Calculated properties

compound, system, method, remark, core-level C 1s binding-energy shift (relative to C bonded to 3 H and N in gaseous Zr(NEtMe)4) [eV]
OH-terminated α-cristobalite SiO2(101) bearing 4.9 single Si–OH groups per square nanometer, "C atom (in C12H34N4Zr; bonded to 3 H and N; C-N 1.45 Å) of reacted Zr(NEtMe)4 (turned into C12H34N4Zr (with H2 from the slab, on O)), at a coverage of 0.61/nm²", HSE06 ΔSCF on r²SCAN+rVV10 geometries, not checked against measurements; other products may be lower, 1.22